First-principles data

r2SCAN run on triclinic In₃Al₃N₄P₂ (P1, #1) finished: a = 3.506 Å, b lattice parameter = 5.855 Å, c-axis length = 9.421 Å
r2SCAN run on tetragonal Ta₅Pd₂ (I4/mmm, #139), hafnium replacing tantalum (next to 5 Pd and 9 Ta), substitution level 1/25 finished: a = 3.290 Å, c-axis length = 22.21 Å, doped-site bond distance d_avg, averaged over the 14 nearest neighbours = 3.022 Å, volumetric strain based on volume per atom = 0.512 %
HSE06 run on Li2PbF6 (R3) finished: a = 5.328 Å, c-axis length = 14.05 Å
r2SCAN run on tetragonal MgLa₃Al₂ (P4/mmm, #123), nickel replacing aluminum, substitution level 1/8 finished: a = 3.817 Å, c-axis length = 11.80 Å, doped-site bond distance d_avg, averaged over the 8 nearest neighbours = 3.177 Å, volumetric strain based on volume per atom = -1.257 %
r2SCAN run on cubic Ti₄P₃ (I4̄3d, #220), sulfur replacing phosphorus, substitution level 1/12 finished: a = 7.409 Å, doped-site bond distance d_avg, averaged over the 8 nearest neighbours = 2.589 Å, volumetric strain based on volume per atom = -0.112 %
HSE06 run on trirutile-type nickel(II) antimonate finished: a = 4.656 Å, c-axis length = 9.220 Å, mass per unit volume = 6.617 g/cm³, mean nearest-neighbour distance = 1.982 Å, shortest interatomic contact = 1.970 Å [expt.: a = 4.63, c = 9.18 Å (trirutile)]
HSE06 run on tetragonal Tl₂TeCl₄I₂ (I4/m, #87) finished: a = 7.553 Å, c-axis length = 11.20 Å, mass per unit volume = 4.844 g/cm³, mean nearest-neighbour distance = 2.816 Å, average I nearest-neighbor distance = 2.937 Å
r2SCAN run on monoclinic MgPbSe₂ (C2/m, #12), bromine replacing selenium (next to 3 Mg and 3 Pb), substitution level 1/16 finished: a = 13.70 Å, b lattice parameter = 4.051 Å, c-axis length = 7.445 Å, doped-site bond distance d_avg, averaged over the 6 nearest neighbours = 3.088 Å, volumetric strain based on volume per atom = 0.484 %
r2SCAN run on monoclinic Zr₂TiPdNi₃As₄ (Pm, #6), platinum replacing palladium, substitution level 1/4 finished: a = 6.402 Å, b lattice parameter = 3.795 Å, c-axis length = 7.303 Å, doped-site bond distance d_avg, averaged over the 10 nearest neighbours = 2.773 Å, volumetric strain based on volume per atom = -0.005 %
r2SCAN run on cubic stannic oxide (Pa3̄, #205), platinum replacing tin, substitution level 1/16 finished: a = 5.090 Å, doped-site bond distance d_avg, averaged over the 6 nearest neighbours = 2.030 Å, volumetric strain based on volume per atom = -0.610 %
r2SCAN run on rhombohedral LiScPb₂O₆ (R3, #146), indium replacing lead (site 1 of 2), 25% In substitution finished: a = 5.436 Å, c-axis length = 14.63 Å, doped-site bond distance d_avg, averaged over the 6 nearest neighbours = 2.175 Å, volumetric strain based on volume per atom = -0.594 %
r²SCAN+rVV10 run on 2H-WTe2 (P63/mmc), Se substituting for W, 5.56% Se finished: a = 3.565 Å, c-axis length = 14.15 Å, doped-site bond distance d_avg, averaged over the 6 nearest neighbours = 2.748 Å, volumetric strain based on volume per atom = 1.060 %
r2SCAN run on SiGe (P-6m2) finished: a = 3.904 Å, c-axis length = 19.36 Å
PBEsol run on Zr₂O, thin (010)-oriented layer, slab thickness of about 8 Å finished: a = 3.188 Å, b lattice parameter = 5.124 Å, mean nearest-neighbour distance = 2.219 Å, thickness between the outermost atoms = 7.130 Å
r2SCAN run on hexagonal hafnium diboride finished: a = 3.134 Å, c-axis length = 3.478 Å [expt.: a = 3.142, c = 3.476 Å (hexagonal)]
PBEsol run on LiLaAg₂P₂, thin (101̄0)-oriented layer, around 15 Å in thickness, indices relative to the ordered structure's axes finished: a = 4.261 Å, b lattice parameter = 6.917 Å, mean nearest-neighbour distance = 2.577 Å, thickness between the outermost atoms = 13.37 Å